Computed values

harmonic transition-state theory on optB88-vdW//rev-vdW-DF2 run on the reaction Rh(EtCp)(cod)* → Rh(cod)* + (EtCp)* on Rh(111) precovered with 5.7 CO per nm², 1.57 nm² cell, cod: 1,5-cyclooctadiene (remark: the same calculation in rev-vdW-DF2 missed its lab check on clean surfaces' barriers; the saddle is mainly another motion than the bond's breaking; may be too fast, as any rise to the separated fragments isn't counted) finished: log10 of the forward rate constant in s⁻¹ (200 °C) = 9.2, log10 of the forward rate constant in s⁻¹ (300 °C) = 9.7, log10 of the forward rate constant in s⁻¹ (400 °C) = 10.1
RPBE//r2SCAN+rVV10 run on uncovered W(110) surface, reaction TiCl2* → TiCl* + Cl* (further dissociation; following TiCl4 → TiCl3* + Cl* and then TiCl3* → TiCl2* + Cl*; the grafted Ti is bonded to four W of the surface), 1.13 nm² simulation cell (remark: not checked against measurements) finished: reaction energy = 0.78 eV, reaction energy (to the product, at the best site found) = 0.59 eV
r2SCAN+rVV10 run on Sn_6 cluster on α-cristobalite SiO2(101) (2.4 OSiMe3/nm², 2.4 OH/nm²), lowest-energy structure found, unreacted with the surface (remark: this method missed its lab check; may include a change of the surface itself; includes a change of depth between the clusters) finished: energy to split into adsorbed clusters of 4 and 2 atoms = 3.76 eV
r2SCAN+rVV10 run on p(2×2)-O/Ir(111) (0.25 ML, fcc hollow), C atom (bonded to 3 H and C; one of 2 alike) of intact adsorbed SiH3(NEt2), areal coverage of 0.98 per square nanometer (remark: at best metastable, as a reacted form is lower) finished: bond length C-H = 1.09 Å, bond length C-C = 1.52 Å, height above the adsorbate-free surface's top heavy atom = 2.4 Å
HSE06 run on gallium arsenide, pair made of interstitial hydrogen and a gallium-on-arsenic antisite defect, charge 0, spin 1/2, about Cs symmetry, nucleus: Ga with 1 H at 1.69 Å and 3 Ga at 2.37 to 2.57 Å, part of the defect and with the most spin (remark: the isotropic part lacks core polarization) finished: isotropic ⁶⁹Ga hyperfine coupling a = -60.5 MHz, axial ⁶⁹Ga hyperfine coupling b (A∥ = a + 2b) = 78.2 MHz
RPBE run on a 5-atom Nb cluster on bare β-Mo2N(001), unreacted with the surface (remark: the same calculation in r2SCAN+rVV10 missed its lab check) finished: energy of the heaped or upright form less the flat-lying form = -0.33 eV
PBEsol on HSE06 geometries run on hafnium silicate (I41/amd), nickel atom occupying a hafnium lattice site, charge 0, spin 1, about C1 symmetry, nucleus: O with 1 Si at 1.62 Å, 1 Ni at 2.12 Å and 1 Hf at 2.17 Å, 2.12 Å from the atom with the most spin finished: isotropic ¹⁷O hyperfine coupling a = -25.1 MHz, axial ¹⁷O hyperfine coupling b (A∥ = a + 2b) = -4.29 MHz, quadrupole coupling eQVzz/h of ¹⁷O = 3.46 MHz, net spin on the atom (in its Voronoi cell) = 0.046 electrons
r²SCAN run on TiN(001)/a-HfO2/a-SiO2/TiN(001) with 1.7 nm⁻² of excess O, N atom (bonded to 4 Ti at 2.04 to 2.20 Å and 1 Hf at 2.30 Å; 2.1 Å from the defect's centre; in the electrode's outer plane against the amorphous HfO2) at a Ti vacancy (in the electrode's outer plane against the amorphous HfO2) in a stack (remark: one small model of the interface; the stack has a lower, rebuilt form) finished: Bader charge of N (ground state) = -1.72 e
r2SCAN molecular dynamics run on free sheet of graphene, one impact of a neutral 25 eV Ar atom, incident along the normal, aimed at a point 0.1 Å from the highest C atom, on a line that passes 0.10 Å from C at the top and 1.36 Å from C at the top, slab at 0 K, depths below the host's highest atom, negative above it (remark: one trajectory, not a mean) finished: depth of the projectile (at 71.9 fs) = -1.28 Å, depth of the projectile (at 95.3 fs) = -1.89 Å
LAK on r2SCAN geometries run on amorphous In-Ga-Zn-O (In:Ga:Zn = 2:1:3), O atom (of those within 4 Å) whose 1s level changes most at an O vacancy (charge 0) (remark: such values missed their lab check; a learned potential made the glass; some sites may ionize in a larger cell; some sites include a lasting rearrangement of the glass) finished: size of the quadrupole coupling C_Q of ¹⁷O (mean over 27 sites) = 2.90 MHz, size of the quadrupole coupling C_Q of ¹⁷O (lowest of 27 sites) = 1.54 MHz, size of the quadrupole coupling C_Q of ¹⁷O (highest of 27 sites) = 5.28 MHz, scatter (1σ) of the size of the quadrupole coupling C_Q of ¹⁷O (over 27 sites) = 1.12 MHz, size of the quadrupole coupling C_Q of ¹⁷O (mean over the 3 sites where it's bonded to 2 In and 1 Ga) = 3.60 MHz, size of the quadrupole coupling C_Q of ¹⁷O (mean over the 4 sites where it's bonded to 2 In and 2 Zn) = 2.50 MHz
r²SCAN run on excess sulfur atom in a-Ta36Si14N50, averaged over cells (remark: not checked against measurements; a cell of the glass isn't fully settled; the settled glass's own saddles weren't calculated, which makes the barrier unsure; a most stable site has a host atom moved to another place, and a lower one may have been missed; leaves out a cell with no converged saddle; a learned potential made the glass) finished: zero-point correction to the activation energy of diffusion = -0.02 eV
rev-vdW-DF2 run on amorphous HfO2 with 6.7 OH/nm², band of the symmetric Hf-O stretch of OH bonded to two Hf (2 modes per cell) at the reacting site after the step O-H* + HfCl4 → O-HfCl3* + HCl, slab model with a cell area of 1.2 nm² (remark: such values missed their lab check in r2SCAN+rVV10; one small patch, and a learned potential made the glass; the product may have lower forms; less sure, as it couples to atoms that were held) finished: harmonic wavenumber (intensity-weighted mean) = 445 cm-1